RuCl(CO)* → Ru(CO)* + Cl* on the Al-terminated RuAl(100) surface
functional: rev-vdW-DF2
breaking Ru-Cl bond distance at the TS: 3.18 Å
rigid-slab imaginary frequency at the first-order saddle point, given as a positive number: 78 cm⁻¹
net Bader charge of the adsorbate at the transition state: -2.52 e
zero-point energy correction to the forward activation energy: -0.01 eV

RuCl2(CO)2* → RuCl(CO)2* + Cl* on Ru(0001)
functional: rev-vdW-DF2
breaking Ru-Cl bond distance at the TS: 3.26 Å
rigid-slab imaginary frequency at the first-order saddle point, given as a positive number: 68 cm⁻¹
net Bader charge of the adsorbate at the transition state: -1.18 e
zero-point energy correction to the forward activation energy: -0.01 eV